When ZnO (space group P6_3mc) doped with 8.8×10²⁰ cm⁻³ of H replacing 2.08% of the O atoms (periodic array of neutral dopants, at the undoped r2SCAN lattice, site symmetry 3m, no spin-orbit coupling) is calculated with HSE06 on r²SCAN geometries (remark: not checked against measurements; another form is close in energy, and other methods may prefer it), the Fermi level position above the CBM (pristine host, same electron density, compensating jellium) is 1.038 eV.